Computed values

compound & symmetry & system & theory & remark & result \\
\hline
hydroxylated monoclinic HfO2(-111), with 2.3 terminal OH and 2.3 bridging OH per nm² & - & band of the C-O stretch of CO bonded to Mo (the higher in wavenumber of 2 such; one mode per cell) at the reacting site after the step Mo(CO)6 → Mo(CO)5* + CO, 1.3 nm² cell & PBEsol & such values missed their lab check in r2SCAN+rVV10; the product may have lower forms & harmonic wavenumber 2084 cm-1 \\
clean Si0.5Ge0.5(001)-2×1 & - & band of the Si-H stretch of SiH bonded to Ge and two Si (one mode per cell) at the reacting site after the step AsH3(g) → AsH2* + H* (at the two atoms of one dimer (bare Si and bare Si)), A$_{cell}$ = 2.5 nm² & PBEsol & the product may have lower forms & harmonic wavenumber 2094 cm-1 \\
dimerized Ge(100)-(2×1) slab with one Ge–OH and one Ge–H bond per dimer (all Ge–OH on the same side of the row) & - & band of the bend of OH bonded to Ge (4 modes per cell) at the reacting site before the step O-H* + SiMe3(NMe2) → O-SiMe3* + HNMe2, A$_{cell}$ = 1.3 nm² & PBEsol & - & harmonic wavenumber (intensity-weighted mean) 919 cm-1 \\
NH$_2$/NH-terminated β-Si$_3$N$_4$(0001) (6.0 NH$_2$ nm⁻², 6.0 NH nm⁻²) & - & band of the rock of NH2 bonded to two Si (one mode per cell) at the reacting site before the step N-MoCl4* + NH3 → N-MoCl3(NH2)* + HCl (earlier: MoCl5 binds at N-H and loses Cl as HCl; one surface proton had also moved), A$_{cell}$ = 1.5 nm² & r2SCAN+rVV10 & such values missed their lab check in r2SCAN+rVV10; less sure, as it couples to atoms that were held & harmonic wavenumber 748 cm-1 \\
β-Ga2O3 & C2/m & C on O's site next to Mg on Ga's site, charge +2, at a 6-fold site of Ga and a 3-fold site of O, C1 symmetry, local vibrational mode: the 2nd highest of 2, mainly a stretch of O-C & HSE06 at r2SCAN's lattice & its lab check passed, but had no case like this & harmonic wavenumber 1043 cm-1 \\
zinc-blende AlAs & F-43m & O on As's site next to interstitial H, charge 0, Cs symmetry, local vibrational mode: the highest of 10 found about its light atoms, mainly a stretch of Al-H & r²SCAN & further local modes may be missing; rough, as the stretch pulls hard on its neighbours & harmonic wavenumber 1618 cm-1; harmonic wavenumber (64-site cell, one k-point) 1627 cm-1; harmonic wavenumber (D in place of the defect's H) 1155 cm-1 \\
a-Al$_2$O$_3$ with 7.2 surface OH sites per nm² & - & band of the bend of OH bonded to Al (one mode per cell) at the reacting site before the step O-H* + SiMe3(NMe2) → O-SiMe3* + HNMe2, A$_{cell}$ = 1.1 nm² & rev-vdW-DF2 & such values missed their lab check in r2SCAN+rVV10; one small patch, and a learned potential made the glass & harmonic wavenumber 670 cm-1 \\
2H-MoS2 & P63/mmc & C on S's site, 2H polytype, at the measured lattice, charge 0, C3v symmetry, local vibrational mode: the highest of 2, 2-fold degenerate & RPBE & - & harmonic wavenumber 613 cm-1 \\
bare α-quartz SiO2(0001), closed by siloxane bridges & - & gain peak (mostly the rock of CH3 bonded to N; the 2nd highest in wavenumber of 3 such) in the infrared difference spectrum (after less before, reacting groups only, field normal to the surface, 20 cm-1 line width) of the step Hf(NEtMe)4 → Hf(NEtMe)3* + NEtMe*, A$_{cell}$ = 1.4 nm² & r2SCAN+rVV10 & such values missed their lab check in r2SCAN+rVV10; the product may have lower forms & harmonic wavenumber 1125 cm-1 \\
bare Si(100), with buckled dimers (p(2×2)) & - & band of the rock of CH2 bonded to C and N (mixed with the rock of CH3 bonded to C; 4 modes per cell) at the reacting site after the step Hf(NEtMe)4 → Hf(NEtMe)3* + NEtMe*, 1.2 nm² cell & PBEsol & the product may have lower forms & harmonic wavenumber (intensity-weighted mean) 764 cm-1 \\
GaAs(100)-(2×2), ending in As dimers with one H each & - & band of the As-H stretch of AsH bonded to As and two Ga (4 modes per cell), 1.3 nm² cell & rev-vdW-DF2 & - & harmonic wavenumber (intensity-weighted mean) 2078 cm-1 \\
m-ZrO$_2$ & - & hafnium–oxygen complex (Hf$_{Zr}$–O$_{i}$), charge +2, C1 symmetry, local vibrational mode: the only one & RPBE at r2SCAN's lattice & its lab check passed, but had no case like this; may lie within the host's longitudinal optical band & harmonic wavenumber 790 cm-1 \\
HfZrO$_4$ & Pc & carbon–hydrogen complex (C$_{O}$–H$_{i}$), polar orthorhombic phase, Hf and Zr in alternate (001) planes, charge +1, at a 3-fold site of O, C1 symmetry, local vibrational mode: the highest of 4, mainly a stretch of C-H & r²SCAN & the structure may be metastable in r2SCAN & harmonic wavenumber 3052 cm-1; harmonic wavenumber (D in place of the defect's H) 2235 cm-1; harmonic wavenumber (¹³C in place of ¹²C at the defect's C) 3044 cm-1 \\
otherwise H-covered Si0.25Ge0.75(001)-2×1 & - & band of the Si-Si stretch of SiH3 bonded to Si (mixed with the motion of the slab's own bonds; 2 modes per cell) at the reacting site after the step Si2H6(g) → SiH3* + SiH3* (at the two atoms of one dimer (bare Si and bare Si)), 2.5 nm² cell & PBEsol & the product may have lower forms & harmonic wavenumber (intensity-weighted mean) 450 cm-1 \\
GaN & - & hydrogen–nitrogen complex (H$_{i}$–N$_{i}$), charge +1, C1 symmetry, local vibrational mode: the 3rd highest of 7, mainly a stretch of N-N & HSE06 at r2SCAN's lattice & - & harmonic wavenumber 1336 cm-1 \\
4H-SiC(11$\bar{2}$0) with adsorbed H covering the rest of the surface & - & band of the Si-H stretch of SiH3 bonded to C (the higher in wavenumber of 2 such; one mode per cell) at the reacting site after the step SiH4(g) → SiH3* + H* (at two bonded surface atoms (bare Si and bare C)), A$_{cell}$ = 1.1 nm² & rev-vdW-DF2 & the product may have lower forms & harmonic wavenumber 2202 cm-1 \\
GaP & - & zinc–hydrogen complex (Zn$_{Ga}$–H$_{i}$), charge 0, C3v symmetry, local vibrational mode: the highest of 4, mainly a stretch of P-H & HSE06 at r2SCAN's lattice & - & harmonic wavenumber (64-site cell, one k-point) 2532 cm-1 \\
gaseous PbF3⁻ & - & singlet, anion of: lead trifluoride & ωB97X-D3(BJ) & - & harmonic wavenumber (mode 1 of 6 in ascending order) 137 cm-1; harmonic wavenumber (mode 2 of 6 in ascending order) 141 cm-1; harmonic wavenumber (mode 3 of 6 in ascending order) 157 cm-1; harmonic wavenumber (mode 4 of 6 in ascending order) 426 cm-1; harmonic wavenumber (mode 5 of 6 in ascending order) 427 cm-1; harmonic wavenumber (mode 6 of 6 in ascending order) 463 cm-1 \\
gaseous OBr2 & - & name: oxygen dibromide & ωB97X-D3(BJ) & - & harmonic wavenumber (mode 1 of 3 in ascending order) 191 cm-1; harmonic wavenumber (mode 2 of 3 in ascending order) 584 cm-1; harmonic wavenumber (mode 3 of 3 in ascending order) 732 cm-1 \\
gaseous SnH2Br & - & name: bromodihydridotin & ωB97X-D3(BJ) & - & harmonic wavenumber (mode 1 of 6 in ascending order) 269 cm-1; harmonic wavenumber (mode 2 of 6 in ascending order) 477 cm-1; harmonic wavenumber (mode 3 of 6 in ascending order) 562 cm-1; harmonic wavenumber (mode 4 of 6 in ascending order) 701 cm-1; harmonic wavenumber (mode 5 of 6 in ascending order) 1887 cm-1; harmonic wavenumber (mode 6 of 6 in ascending order) 1922 cm-1 \\
pristine Cu(111) & - & band of the bend of NH bonded to C and two Cu (the 3rd highest in wavenumber of 4 such; one mode per cell) at the reacting site after the step aniline → NHPh* + H* (aniline dissociates at a bond to H), A$_{cell}$ = 0.9 nm² & r2SCAN+rVV10 & such values missed their lab check in r2SCAN+rVV10; the product may have lower forms & harmonic wavenumber 528 cm-1 \\
gaseous FeOCl⁻ & - & quintet, anion of: chlorooxoiron & ωB97X-D3(BJ) & - & harmonic wavenumber (mode 1 of 4 in ascending order) 126 cm-1; harmonic wavenumber (mode 2 of 4 in ascending order) 129 cm-1; harmonic wavenumber (mode 3 of 4 in ascending order) 317 cm-1; harmonic wavenumber (mode 4 of 4 in ascending order) 869 cm-1 \\
pristine Ru(0001) & - & gain peak (mostly the N-H stretch of NH bonded to N and two Ru) in the infrared difference spectrum (after less before, reacting groups only, field normal to the surface, 20 cm-1 line width) of the step N2H4 → NHNH2* + H* (N2H4 dissociates at a bond to H), A$_{cell}$ = 1.0 nm² & r2SCAN+rVV10 & such values missed their lab check in r2SCAN+rVV10; the product may have lower forms & harmonic wavenumber 3402 cm-1 \\
gaseous ReO3⁺ & - & singlet, cation of: rhenium trioxide & ωB97X-D3(BJ) & - & harmonic wavenumber (mode 1 of 6 in ascending order) 333 cm-1; harmonic wavenumber (mode 2 of 6 in ascending order) 382 cm-1; harmonic wavenumber (mode 3 of 6 in ascending order) 383 cm-1; harmonic wavenumber (mode 4 of 6 in ascending order) 1067 cm-1; harmonic wavenumber (mode 5 of 6 in ascending order) 1068 cm-1; harmonic wavenumber (mode 6 of 6 in ascending order) 1141 cm-1 \\
fluorinated wurtzite ZnO(10-10), with 11.9 F per nm² & - & band of the antisymmetric Zn-F stretch of F bonded to two Zn (mixed with the skeletal bend at Zn bonded to two F and two O; skeletal bend at Zn bonded to four F and O; the higher in wavenumber of 2 such; 8 modes per cell), A$_{cell}$ = 1.3 nm² & PBEsol & such values missed their lab check in r2SCAN+rVV10 & harmonic wavenumber (intensity-weighted mean) 402 cm-1 \\
gaseous FeF2⁺ & - & sextet, cation of: iron difluoride & ωB97X-D3(BJ) & - & harmonic wavenumber (mode 1 of 3 in ascending order) 119 cm-1; harmonic wavenumber (mode 2 of 3 in ascending order) 748 cm-1; harmonic wavenumber (mode 3 of 3 in ascending order) 889 cm-1 \\